Relaxed structures from a DFT study of these cases:
- an O vacancy with added NH near the interface of amorphous HfO2 on amorphous SiO2
- an O vacancy near the interface of amorphous HfO2 on amorphous SiO2

They can include metastable forms and reference structures, such as a clean host or a free molecule. Learned potentials proposed many of the starting structures, and made any amorphous part.

A periodic cell (HHf40NO149Si35, charge +1, net moment 1 μB), relaxed in r2SCAN:
226
Lattice="11 0 0 0 11 0 0 0 24.3671" pbc="T T T"
Si 7.939 2.338 0.148
O 6.959 3.642 0.07
Hf 7.998 7.34 0.119
Hf 3.255 10.762 0.198
O 1.138 3.261 0.541
O 0.706 8.728 0.527
Hf 4.3 7.626 0.842
O 6.99 1.223 0.922
O 9.27 2.768 1.012
Hf 10.55 4.617 1.111
O 6.218 8.025 1.218
O 1.591 0.272 1.261
Hf 10.782 10.386 1.342
O 8.676 5.763 1.368
O 8.991 8.666 1.426
Hf 7.239 10.059 1.492
O 3.969 0.879 1.82
O 3.39 9.285 1.865
O 8.994 0.13 2.004
Hf 2.23 2.126 2.007
O 0.563 5.929 2.267
O 4.158 3.368 2.403
O 3.408 6.722 2.417
Hf 5.647 1.948 2.589
O 0.161 1.496 2.905
O 7.361 3 2.926
O 5.818 10.779 2.928
O 0.194 9.156 2.983
Hf 9.213 1.895 3.076
Hf 7.845 4.989 3.093
O 9.781 4.12 3.171
Hf 1.638 7.675 3.181
O 1.555 3.535 3.34
O 7.546 9.178 3.338
Hf 9.329 8.315 3.45
O 5.931 5.501 3.525
Hf 3.745 10.465 3.487
Hf 3.976 5.068 3.559
O 2.577 1.046 3.881
O 8.336 6.653 4.18
Hf 0.342 5.034 4.263
O 8.198 0.62 4.414
O 2.801 8.76 4.429
O 2.179 5.989 4.544
O 10.964 7.18 4.462
O 5.411 1.677 4.551
Hf 1.093 2.03 4.874
Hf 6.694 10.131 4.876
O 9.969 2.362 5.17
O 3.821 3.828 5.172
O 7.535 4.422 5.342
O 4.69 10.209 5.265
O 6.163 8.18 5.406
O 9.234 9.101 5.398
O 0.276 0.186 5.496
O 4.464 6.254 5.519
Hf 6.556 6.221 5.675
O 1.209 3.865 5.797
O 10.104 5.312 5.877
Hf 9.258 0.4 6.11
Hf 4.17 8.294 6.08
Hf 4.472 2.189 6.194
Hf 9.946 7.366 6.27
Hf 8.979 3.69 6.439
O 2.348 1.479 6.548
Hf 2.735 5.166 6.472
O 7.345 10.671 6.767
O 8.106 6.839 6.962
O 0.403 8.472 7.139
Hf 1.194 10.528 7.121
O 8.441 1.884 7.211
O 2.812 9.412 7.224
O 5.994 2.792 7.429
O 3.268 6.873 7.58
O 4.675 0.725 7.739
O 3.526 3.692 7.664
O 1.097 5.736 7.797
O 5.963 5.673 7.855
O 5.098 8.669 7.874
O 10.343 10.921 7.903
Hf 6.767 0.984 8.248
O 9.144 4.388 8.314
Hf 2.27 2.248 8.536
O 0.517 3.009 8.484
Hf 1.598 7.642 8.59
Hf 7.825 6.057 8.848
O 2.109 0.276 8.865
Hf 4.055 10.113 8.856
Hf 5.229 3.952 9.081
O 9.779 6.72 9.157
Hf 10.995 4.762 9.264
Hf 4.763 7.104 9.307
O 6.105 10.424 9.503
O 3.115 8.436 9.649
O 8.444 1.031 9.658
O 6.872 7.542 9.743
O 0.373 9.102 9.791
O 7.111 4.471 9.928
Hf 10.156 10.814 9.879
O 3.626 2.732 9.95
O 6.06 2.171 10.125
O 0.984 6.533 10.271
Hf 8.113 2.824 10.562
N 4.84 5.345 10.741
O 3.542 5.991 10.714
O 1.412 4.12 10.826
Hf 10.314 7.69 10.835
O 9.01 9.325 10.751
O 0.083 1.125 10.933
O 9.875 3.777 10.877
Hf 6.964 9.297 10.898
O 5.053 8.391 11.24
O 3.926 10.711 11.191
Hf 4.349 1.661 11.474
H 5.262 5.566 11.644
O 8.811 6.611 11.728
Hf 0.347 2.8 11.946
Hf 1.925 5.733 12.007
Si 4.119 9.355 12.13
O 7.071 10.864 12.14
O 2.55 2.071 12.408
O 8.043 2.317 12.426
O 0.443 7.136 12.595
O 2.755 8.763 12.78
O 7.095 8.127 12.914
O 5.536 1.839 13.001
Si 7.037 1.199 13.051
Si 8.247 6.975 13.172
O 0.81 4.453 13.35
O 3.206 6.047 13.496
O 5.04 9.699 13.455
O 0.39 1.891 13.74
Si 1.939 1.513 13.847
O 2.161 10.939 13.918
O 7.642 5.763 14.043
O 9.388 7.757 14.035
Si 10.968 7.468 14.141
Si 6.086 8.658 14.137
Si 2.199 9.383 14.205
O 7.496 0.895 14.564
O 5.324 7.324 14.589
O 0.737 8.809 14.552
Si 4.23 6.111 14.719
O 9.567 4.195 14.766
Si 0.139 4.621 14.847
O 4.953 4.657 14.842
O 2.775 2.206 15.015
O 0.283 6.23 15.109
O 7.082 9.368 15.191
Si 8.221 4.913 15.314
O 3.139 9.09 15.471
Si 7.723 10.797 15.703
O 7.133 3.873 15.907
O 0.746 3.879 16.131
Si 5.525 3.853 16.14
O 3.527 6.361 16.161
O 9.28 10.816 16.179
O 4.988 2.334 16.309
Si 3.447 1.872 16.445
O 8.628 5.958 16.488
O 3.234 0.332 16.82
O 0.369 1.317 16.876
Si 3.42 9.747 16.921
O 6.922 0.172 17.046
Si 0.98 2.782 17.305
O 4.942 9.519 17.335
Si 10.032 0.555 17.424
O 2.577 2.696 17.535
O 4.944 4.589 17.479
Si 4.312 6.085 17.553
O 5.631 7.002 17.697
O 2.518 9.02 18.035
Si 8.961 5.796 18.062
Si 6.195 10.183 18.073
O 9.153 1.706 18.178
O 8.908 4.241 18.433
O 10.347 6.528 18.446
O 7.114 8.935 18.548
O 10.346 10.473 18.588
O 0.271 3.189 18.703
O 3.284 6.498 18.725
Si 6.609 7.436 18.897
Si 9.692 2.984 19.028
O 7.863 6.475 18.996
Si 2.661 7.926 19.224
O 5.832 0.054 19.377
O 1.215 7.689 19.815
Si 10.692 7.222 19.871
Si 9.802 10.147 20.086
O 9.81 8.54 20.228
O 5.9 7.28 20.33
O 3.614 8.509 20.417
O 8.31 10.709 20.353
Si 6.859 0.373 20.582
O 9.454 2.823 20.623
O 6.996 1.967 20.747
O 10.476 6.131 21.058
O 10.769 10.884 21.165
Si 4.644 7.59 21.278
Si 8.141 2.762 21.568
O 3.831 6.269 21.721
O 7.614 4.238 21.947
O 6.177 10.784 21.916
Si 0.322 0.334 22.606
O 0.894 1.869 22.56
Si 10.616 6.556 22.62
O 0.97 7.505 22.604
O 5.301 8.369 22.559
O 5.077 4.198 22.716
O 2.479 4.117 22.752
Si 3.763 5.132 22.887
O 1.63 10.293 22.918
O 8.388 1.977 22.986
O 9.354 7.412 23.096
Si 6.082 9.699 23.072
Si 6.58 4.588 23.154
Si 1.875 2.797 23.474
Si 1.502 8.697 23.515
O 6.717 6.114 23.581
O 10.744 5.315 23.66
O 10.36 0.051 23.846
O 3.093 8.657 23.846
O 7.491 9.369 23.797
O 3.017 1.802 24.075
O 3.824 5.928 24.285
O 5.234 10.297 24.331

A periodic cell (HHf40NO149Si35, charge +3, net moment 1 μB), relaxed in r2SCAN:
226
Lattice="11 0 0 0 11 0 0 0 24.3671" pbc="T T T"
Si 7.905 2.354 0.136
O 6.898 3.642 0.093
Hf 7.965 7.348 0.107
Hf 3.165 10.754 0.22
O 0.653 8.648 0.468
O 1.083 3.276 0.574
Hf 4.289 7.645 0.827
O 6.964 1.222 0.932
O 9.233 2.795 1.014
Hf 10.529 4.671 1.089
Hf 10.71 10.261 1.248
O 1.488 0.249 1.328
O 6.202 8.057 1.278
O 8.659 5.76 1.363
O 8.961 8.665 1.462
Hf 7.216 10.046 1.498
O 3.896 0.869 1.846
O 3.256 9.245 1.921
O 9.016 0.151 1.98
Hf 2.166 2.13 2.021
O 0.544 5.978 2.282
O 4.191 3.365 2.41
O 3.432 6.725 2.416
Hf 5.639 1.944 2.562
O 7.348 2.995 2.946
O 5.748 10.763 2.901
O 0.197 1.649 3.016
Hf 9.234 1.912 3.031
O 0.184 9.12 2.97
Hf 7.825 4.98 3.065
O 9.78 4.131 3.206
Hf 1.686 7.701 3.17
O 1.651 3.616 3.357
O 7.577 9.275 3.407
Hf 3.984 5.067 3.525
O 5.929 5.527 3.504
Hf 9.332 8.334 3.518
Hf 3.668 10.486 3.493
O 2.629 1.136 3.973
Hf 0.367 5.071 4.243
O 8.262 6.688 4.159
O 8.27 0.655 4.405
O 2.227 6.03 4.518
O 10.982 7.183 4.536
O 2.793 8.775 4.521
O 5.508 1.629 4.577
Hf 6.62 10.311 4.825
Hf 1.113 2.119 4.922
O 3.901 3.883 5.242
O 9.953 2.301 5.33
O 4.602 10.314 5.302
O 7.47 4.455 5.377
O 0.396 0.187 5.463
O 4.526 6.373 5.52
O 6.17 8.347 5.502
O 9.35 9.159 5.456
Hf 6.638 6.358 5.615
O 1.267 3.955 5.791
O 10.047 5.239 5.829
Hf 9.378 0.184 6.023
Hf 4.449 2.161 6.148
Hf 4.184 8.412 6.116
Hf 8.941 3.686 6.386
Hf 2.812 5.265 6.427
Hf 10.151 7.29 6.404
O 2.378 1.588 6.656
O 7.381 10.854 6.654
O 8.221 6.864 6.972
O 0.418 8.693 7.14
Hf 1.288 10.731 7.162
O 5.911 2.841 7.413
O 0.969 6.08 7.432
O 2.766 9.429 7.466
O 3.372 6.942 7.61
O 4.632 0.722 7.762
O 8.474 2.095 7.784
O 3.522 3.92 7.846
O 10.431 0.058 7.87
O 6.015 5.892 7.945
O 5.083 8.951 7.98
Hf 6.682 0.876 8.25
O 9.266 4.493 8.267
O 0.665 3.116 8.354
Hf 1.65 7.783 8.475
Hf 2.444 2.427 8.785
Hf 8.023 6.251 8.945
O 2.12 0.435 9.02
Hf 5.413 4.011 9.054
Hf 0.197 4.878 9.089
O 9.992 6.864 9.055
Hf 3.913 10.286 9.09
Hf 5.04 7.332 9.177
O 8.165 10.622 9.286
Hf 8.633 2.994 9.629
O 7.043 7.837 9.578
O 7.235 4.6 9.815
O 0.487 9.071 9.848
Hf 10.081 10.68 9.808
O 5.794 10.832 9.823
O 6.752 2.218 9.885
O 3.178 8.215 9.885
O 4.21 2.601 9.99
O 1.257 6.408 10.043
O 4.353 5.692 10.202
O 9.954 1.552 10.417
O 1.742 3.783 10.428
O 10.087 4.122 10.676
Hf 7.234 9.539 10.798
Hf 10.491 7.622 10.923
O 5.271 8.506 11.102
O 9.268 9.262 11.102
O 3.867 10.695 11.243
O 8.725 6.518 11.339
Hf 5.261 1.459 11.388
N 2.426 4.37 11.414
Hf 2.848 6.566 11.451
H 2.954 3.652 11.935
O 7.163 0.172 12.049
Si 4.321 9.399 12.081
Hf 10.671 2.761 12.15
O 1.168 1.543 12.397
O 0.884 6.95 12.366
O 3.756 1.902 12.599
O 6.4 2.436 12.684
O 3.03 8.572 12.668
O 7.283 8.155 12.79
O 9.019 2.049 12.876
Si 8.339 6.885 12.873
Si 7.562 1.407 13.109
O 3.485 6.117 13.229
Si 2.453 1.367 13.366
O 9.732 7.604 13.367
O 5.262 9.705 13.378
O 0.458 3.952 13.503
O 2.442 10.783 13.693
O 7.843 5.767 13.909
Si 0.25 7.266 13.857
Si 6.291 8.623 14.057
Si 2.387 9.261 14.084
O 0.924 8.647 14.32
O 5.523 7.29 14.485
O 7.438 0.863 14.61
Si 4.372 6.122 14.563
O 4.958 4.628 14.652
O 2.447 2.075 14.827
O 0.299 6.105 14.935
Si 0.035 4.486 14.959
O 9.466 4.108 15.062
O 7.254 9.306 15.142
Si 8.143 4.966 15.334
O 3.28 8.975 15.37
Si 7.754 10.761 15.73
O 7.027 3.927 15.861
O 4.843 2.288 15.972
Si 5.414 3.801 15.974
O 3.595 6.384 15.961
Si 3.308 1.798 16.187
O 9.307 10.836 16.169
O 0.722 3.919 16.279
O 8.477 6.072 16.473
O 3.207 0.249 16.579
Si 3.43 9.692 16.825
O 0.341 1.306 16.882
O 6.936 0.053 17.076
O 4.779 4.502 17.303
Si 10.018 0.555 17.449
O 2.59 2.591 17.402
Si 0.989 2.737 17.354
Si 4.248 6.034 17.413
O 4.913 9.481 17.362
O 5.591 6.887 17.686
O 2.459 8.99 17.9
Si 8.918 5.82 18.021
Si 6.174 10.102 18.119
O 9.144 1.7 18.219
O 9.04 4.249 18.288
O 10.265 6.625 18.39
O 3.168 6.458 18.537
O 7.04 8.826 18.619
O 10.299 10.441 18.588
O 0.326 3.089 18.791
Si 6.542 7.311 18.914
Si 9.715 2.997 19.023
O 7.801 6.349 19.029
Si 2.608 7.893 19.091
O 5.823 0.013 19.4
O 1.182 7.691 19.746
Si 10.654 7.246 19.834
Si 9.768 10.149 20.093
O 5.827 7.118 20.341
O 3.6 8.451 20.273
O 9.789 8.548 20.275
O 8.283 10.71 20.39
Si 6.833 0.385 20.6
O 9.397 2.921 20.612
O 6.966 1.983 20.742
O 10.44 6.132 21.011
O 10.763 10.908 21.137
Si 4.572 7.565 21.226
Si 8.093 2.805 21.556
O 3.714 6.297 21.743
O 7.552 4.268 21.976
O 6.153 10.842 21.965
O 0.936 7.518 22.527
O 5.237 8.398 22.483
Si 0.284 0.341 22.584
O 0.839 1.88 22.587
Si 10.586 6.558 22.568
O 5.016 4.229 22.731
O 2.426 4.124 22.793
Si 3.697 5.155 22.899
O 1.596 10.303 22.936
O 8.358 2.014 22.98
O 9.321 7.391 23.094
Si 6.011 9.705 23.061
Si 6.516 4.603 23.178
Si 1.814 2.807 23.498
Si 1.475 8.677 23.467
O 10.742 5.338 23.642
O 6.648 6.126 23.645
O 10.303 0.017 23.803
O 7.42 9.358 23.81
O 3.051 8.659 23.855
O 2.931 1.798 24.137
O 3.782 5.951 24.302
O 5.142 10.251 24.345

A periodic cell (HHf40NO149Si35), relaxed in r2SCAN:
226
Lattice="11 0 0 0 11 0 0 0 24.3671" pbc="T T T"
O 7.034 3.639 0.096
Hf 8.026 7.343 0.15
Si 8.031 2.341 0.182
Hf 3.252 10.712 0.278
O 0.789 8.597 0.497
O 1.171 3.268 0.579
O 7.078 1.194 0.903
Hf 4.328 7.569 0.946
O 9.343 2.792 1.066
Hf 10.597 4.657 1.15
O 1.526 0.23 1.338
O 8.714 5.731 1.338
O 6.246 8.021 1.274
Hf 10.788 10.2 1.258
O 9.05 8.658 1.455
Hf 7.335 10.078 1.532
O 3.945 0.836 1.884
O 3.407 9.247 1.902
O 9.141 0.157 1.999
Hf 2.236 2.129 2.086
O 0.571 5.955 2.344
O 4.203 3.292 2.403
O 3.401 6.685 2.499
Hf 5.684 1.899 2.619
O 7.42 2.919 2.916
O 5.855 10.78 2.893
Hf 7.82 4.904 3.027
O 0.225 9.09 3.005
O 0.304 1.731 3.055
Hf 9.323 1.913 3.121
O 9.812 4.161 3.22
Hf 1.663 7.63 3.297
O 1.838 3.725 3.364
O 5.877 5.413 3.448
O 7.66 9.252 3.385
Hf 3.7 10.466 3.529
Hf 3.833 4.93 3.58
Hf 9.387 8.273 3.552
O 2.605 1.083 3.974
O 8.232 6.641 4.047
O 8.284 0.62 4.398
Hf 0.354 5.048 4.369
O 2.76 8.811 4.509
O 5.46 1.691 4.584
O 2.19 6.036 4.649
O 10.915 7.111 4.586
Hf 6.692 10.22 4.863
Hf 1.156 2.049 5.041
O 10.01 2.404 5.221
O 4.699 10.26 5.218
O 3.933 3.926 5.332
O 7.561 4.424 5.262
Hf 6.555 6.318 5.375
O 6.167 8.28 5.356
O 9.319 8.971 5.487
O 4.541 6.347 5.618
O 0.341 0.228 5.687
O 1.295 3.934 5.813
Hf 9.271 0.392 6.143
O 10.122 5.295 6.077
Hf 4.178 8.431 6.166
Hf 4.52 2.205 6.267
Hf 8.919 3.682 6.481
Hf 9.893 7.288 6.523
O 2.503 1.709 6.638
Hf 2.817 5.239 6.608
O 7.38 10.656 6.718
O 7.888 6.664 6.961
O 8.425 1.861 7.192
O 0.591 8.118 7.231
O 2.921 9.854 7.215
Hf 0.978 10.129 7.206
O 4.963 0.621 7.503
O 6.002 2.905 7.509
O 3.202 7.087 7.519
O 9.952 10.385 7.802
O 5.134 8.794 7.913
O 3.461 3.783 7.98
O 1.258 5.561 7.976
O 0.093 2.996 8.065
Hf 6.836 0.984 8.248
O 8.81 4.285 8.421
O 5.634 5.751 8.392
Hf 1.91 2.3 8.536
O 1.144 0.401 8.759
Hf 7.687 6.039 8.925
O 9.719 6.656 8.934
Hf 4.045 10.467 8.929
Hf 1.732 7.388 8.96
Hf 10.806 4.656 9.132
Hf 5.204 3.878 9.191
Hf 4.817 7.45 9.352
O 3.519 1.482 9.54
O 3.142 8.751 9.584
O 6.094 10.483 9.583
O 8.514 1.055 9.653
O 0.429 8.905 9.735
O 6.891 7.634 9.796
Hf 10.215 10.752 9.777
O 6.107 2.169 10.006
O 3.276 6.274 10.072
O 6.963 4.557 10.186
O 1.461 3.583 10.309
O 0.763 6.153 10.452
Hf 8.069 2.857 10.563
O 9.036 9.294 10.657
O 9.881 3.757 10.837
Hf 10.289 7.609 10.835
Hf 7.033 9.384 10.97
O 10.882 0.965 11.136
N 4.143 3.892 11.135
O 5.057 8.401 11.285
O 3.899 10.697 11.3
Hf 4.164 1.769 11.487
Hf 2.471 5.184 11.531
O 8.786 6.585 11.744
H 4.866 4.232 11.782
Hf 0.288 2.693 11.873
Si 4.13 9.383 12.207
O 7.286 10.877 12.205
O 2.35 1.928 12.389
O 7.95 2.406 12.438
O 0.305 7.679 12.513
O 5.484 1.673 12.923
O 7.163 8.184 12.931
O 0.957 4.412 13.027
O 2.827 8.782 12.955
Si 7.032 1.212 13.062
O 3.388 5.978 13.122
Si 8.266 6.983 13.203
O 5.138 9.755 13.459
O 0.274 2.007 13.783
Si 1.776 1.469 13.875
O 7.595 5.775 14.031
O 1.849 10.898 14.025
Si 10.974 7.54 14.075
Si 6.127 8.682 14.143
O 9.359 7.694 14.171
Si 2.178 9.376 14.333
O 9.601 4.196 14.38
Si 0.2 4.576 14.502
Si 4.271 6.079 14.459
O 5.331 7.329 14.474
O 7.449 0.941 14.599
O 5.001 4.629 14.647
O 0.38 6.156 14.776
O 0.815 8.684 14.827
O 2.761 2.153 14.934
Si 8.304 4.816 15.14
O 7.065 9.386 15.258
O 3.24 9.274 15.544
O 7.18 3.805 15.745
Si 7.686 10.841 15.734
O 0.688 3.886 15.882
O 3.488 6.32 15.874
Si 5.568 3.882 15.981
O 4.951 2.405 16.248
O 9.245 10.87 16.211
Si 3.404 1.968 16.403
O 8.861 5.694 16.38
O 0.343 1.399 16.837
O 3.147 0.483 16.946
Si 3.363 9.899 17.023
O 6.884 0.241 17.072
Si 0.92 2.912 17.146
O 5.038 4.733 17.274
Si 4.275 6.175 17.291
Si 10.044 0.604 17.424
O 2.523 2.896 17.398
O 5.506 7.209 17.482
O 4.837 9.713 17.577
Si 8.938 5.726 17.985
O 2.409 9.093 18.043
O 9.18 1.732 18.232
Si 6.18 10.313 18.168
O 0.205 3.384 18.524
O 3.224 6.526 18.468
O 10.296 6.454 18.46
O 8.75 4.25 18.59
O 7.758 6.546 18.64
O 7.046 9.012 18.589
O 10.412 10.51 18.564
Si 6.505 7.492 18.72
Si 9.699 3.045 19.036
Si 2.627 7.9 19.125
O 5.937 0.201 19.48
O 1.221 7.565 19.764
Si 10.68 7.174 19.854
O 5.836 7.15 20.149
Si 9.898 10.15 20.064
O 9.857 8.54 20.176
O 3.598 8.425 20.33
O 8.429 10.746 20.38
Si 7.007 0.458 20.654
O 9.627 2.873 20.655
O 7.177 2.049 20.791
O 10.44 6.128 21.078
O 10.924 10.835 21.129
Si 4.676 7.561 21.188
Si 8.32 2.83 21.619
O 3.896 6.265 21.767
O 7.76 4.293 22.011
O 6.353 10.904 22.009
O 5.401 8.451 22.349
O 1.018 7.491 22.538
Si 0.414 0.274 22.599
O 0.957 1.822 22.61
Si 10.648 6.562 22.632
O 5.173 4.193 22.712
O 2.571 4.071 22.8
Si 3.846 5.109 22.921
O 8.553 2.032 23.03
O 1.727 10.242 22.955
O 9.403 7.428 23.139
Si 6.115 9.728 23.055
Si 6.664 4.596 23.179
Si 1.923 2.771 23.534
Si 1.608 8.616 23.496
O 6.745 6.129 23.603
O 10.816 5.339 23.686
O 7.489 9.351 23.843
O 10.4 10.923 23.777
O 3.184 8.559 23.864
O 3.03 1.761 24.162
O 3.906 5.875 24.338
O 5.199 10.296 24.272

A periodic cell (HHf40NO149Si35), relaxed in r2SCAN:
226
Lattice="11 0 0 0 11 0 0 0 24.3671" pbc="T T T"
O 7.04 3.708 0.055
Si 7.989 2.386 0.178
Hf 8.045 7.367 0.158
Hf 3.336 10.782 0.212
O 1.216 3.28 0.555
O 0.842 8.748 0.619
O 7.016 1.277 0.915
Hf 4.339 7.611 0.894
O 9.304 2.811 1.073
Hf 10.595 4.613 1.153
O 6.252 8.023 1.211
O 1.663 0.291 1.264
O 9.041 8.726 1.405
Hf 10.834 10.443 1.42
O 8.717 5.839 1.492
Hf 7.261 10.104 1.474
O 3.998 0.917 1.858
O 3.48 9.307 1.853
O 8.996 0.158 1.978
Hf 2.247 2.126 2.06
O 0.648 5.877 2.277
O 4.147 3.395 2.512
O 3.437 6.724 2.458
Hf 5.649 1.973 2.703
O 0.141 1.363 2.891
O 5.837 10.817 2.925
O 7.37 3.03 2.967
O 0.188 9.156 3.022
Hf 9.226 1.892 3.107
O 9.811 4.129 3.224
Hf 7.9 4.985 3.216
Hf 1.61 7.641 3.195
O 7.528 9.142 3.294
O 1.485 3.456 3.393
Hf 9.323 8.291 3.411
Hf 3.724 10.473 3.485
O 5.977 5.514 3.624
Hf 4.006 5.108 3.664
O 2.537 1.022 3.902
Hf 0.381 4.991 4.33
O 8.344 6.675 4.332
O 8.166 0.602 4.358
O 10.912 7.108 4.399
O 2.749 8.771 4.431
O 5.348 1.716 4.631
O 2.185 5.988 4.57
Hf 6.664 10.103 4.843
Hf 1.116 1.97 4.986
O 9.996 2.324 5.159
O 4.675 10.189 5.206
O 3.876 3.898 5.302
O 9.264 9.101 5.311
O 7.646 4.43 5.446
O 6.137 8.174 5.43
O 4.47 6.297 5.555
O 0.283 0.159 5.695
Hf 6.536 6.226 5.704
O 1.275 3.877 5.809
O 10.176 5.303 6.03
Hf 9.197 0.33 6.068
Hf 4.105 8.375 6.098
Hf 9.831 7.309 6.217
Hf 4.451 2.228 6.35
O 2.419 1.649 6.601
Hf 9.092 3.612 6.579
Hf 2.753 5.166 6.57
O 7.291 10.645 6.687
O 8.374 1.828 7.139
O 8.047 6.806 7.051
O 0.459 8.046 7.133
O 2.766 9.737 7.323
Hf 0.815 10.087 7.258
O 3.13 7.042 7.415
O 4.879 0.566 7.515
O 5.916 2.882 7.607
O 9.783 10.313 7.766
O 3.419 3.694 7.913
O 5.07 8.751 7.861
O 10.978 3.07 7.974
O 1.25 5.506 8.006
O 5.823 5.813 8.04
Hf 6.763 0.983 8.208
Hf 1.8 2.283 8.469
O 8.775 4.232 8.501
O 0.861 0.496 8.706
Hf 1.673 7.403 8.794
Hf 7.771 6.04 8.928
Hf 4.022 10.33 8.911
Hf 10.818 4.655 9.229
O 9.762 6.512 9.225
Hf 5.067 4.032 9.284
Hf 4.896 7.38 9.304
O 3.3 1.263 9.469
O 6.104 10.421 9.546
O 8.432 1.137 9.632
O 3.182 8.505 9.642
O 0.414 8.951 9.579
Hf 10.076 10.812 9.738
O 6.932 7.61 9.799
O 3.74 5.84 9.864
O 5.978 2.161 10.055
O 1.362 3.528 10.235
O 6.861 4.638 10.182
Hf 7.989 2.942 10.524
O 1.013 6.266 10.458
O 9.038 9.292 10.679
O 9.843 3.71 10.893
Hf 10.402 7.673 10.875
N 4.003 3.657 11.048
Hf 7.028 9.348 10.96
O 10.752 0.896 11.193
Hf 4.181 1.71 11.247
O 3.93 10.572 11.242
O 5.12 8.306 11.296
Hf 2.644 5.065 11.454
Hf 0.299 2.616 11.866
O 8.958 6.642 11.883
O 7.162 10.956 12.124
Si 4.175 9.298 12.191
O 2.356 1.782 12.293
O 7.846 2.486 12.428
O 0.349 7.897 12.563
O 1.051 4.337 12.959
O 3.507 5.937 13.027
O 7.266 8.233 12.98
O 2.906 8.711 13
Si 7.078 1.227 13.063
O 5.437 1.69 13.081
Si 8.392 7.061 13.31
O 5.189 9.734 13.427
H 5.23 2.479 13.611
Si 1.854 1.41 13.812
O 0.344 1.946 13.778
O 7.713 5.857 14.148
Si 0.06 7.596 14.111
O 1.931 10.849 14.075
Si 6.165 8.677 14.151
O 9.656 4.154 14.273
O 9.455 7.792 14.3
Si 0.261 4.548 14.403
Si 4.345 6.044 14.382
O 5.394 7.301 14.442
Si 2.296 9.335 14.38
O 7.523 0.92 14.574
O 5.086 4.592 14.615
O 0.431 6.132 14.636
O 2.869 2.156 14.826
O 0.973 8.62 14.949
Si 8.426 4.784 15.14
O 7.057 9.399 15.297
O 3.4 9.275 15.562
O 7.249 3.824 15.76
O 0.725 3.884 15.804
O 3.505 6.278 15.768
Si 7.698 10.845 15.761
Si 5.637 3.932 16.006
O 4.982 2.46 16.242
Si 3.423 2.004 16.339
O 9.239 10.883 16.277
O 9.138 5.505 16.397
O 0.339 1.432 16.844
O 3.135 0.52 16.87
O 6.846 0.302 17.046
Si 3.378 9.945 17.029
Si 0.921 2.95 17.1
Si 4.237 6.224 17.219
O 2.531 2.931 17.324
O 5.094 4.827 17.252
O 5.377 7.35 17.439
Si 10.048 0.654 17.465
O 4.794 9.832 17.718
Si 8.98 5.742 17.979
O 2.374 9.12 17.987
O 9.181 1.811 18.234
Si 6.187 10.395 18.193
O 7.681 6.587 18.273
O 3.134 6.53 18.363
O 0.201 3.467 18.464
O 10.262 6.547 18.518
O 7.049 9.069 18.549
Si 6.482 7.55 18.607
O 10.426 10.59 18.628
O 8.753 4.343 18.744
Si 9.724 3.108 19.059
Si 2.62 7.922 19.062
O 5.982 0.295 19.495
O 1.244 7.629 19.789
Si 10.703 7.237 19.904
O 5.916 7.151 20.072
Si 9.908 10.207 20.122
O 3.67 8.427 20.203
O 9.877 8.597 20.232
O 8.428 10.779 20.411
Si 7.032 0.535 20.682
O 9.698 2.882 20.675
O 7.227 2.121 20.79
O 10.5 6.173 21.114
Si 4.734 7.584 21.095
O 10.899 10.889 21.208
Si 8.379 2.877 21.629
O 3.938 6.305 21.687
O 7.83 4.349 21.994
O 6.351 10.989 22.029
O 5.423 8.514 22.249
O 0.988 1.88 22.598
O 5.213 4.248 22.635
Si 0.424 0.342 22.662
Si 10.664 6.588 22.677
O 1.027 7.523 22.663
O 2.599 4.129 22.757
Si 3.883 5.159 22.853
O 8.555 2.064 23.038
Si 6.157 9.746 23.01
O 1.729 10.296 22.974
Si 6.698 4.652 23.13
O 9.418 7.46 23.147
Si 1.981 2.818 23.498
O 6.779 6.182 23.549
Si 1.598 8.695 23.583
O 10.767 5.333 23.704
O 3.203 8.629 23.838
O 7.525 9.355 23.782
O 10.45 0.046 23.885
O 3.12 1.814 24.073
O 3.937 5.93 24.265
O 5.29 10.284 24.288
